Simulation summary

* interstitial N at the asymmetric 70° grain boundary (10 -6 -4 1)/(8 -6 -2 -9) in hcp Ru, site ranked 42 of 130 from the most stable by a learned potential, 0.99 solute atoms per nm²: r²SCAN (remark: not checked against measurements) segregation energy from its most stable site in bulk Ru (negative if bound) -1.17 eV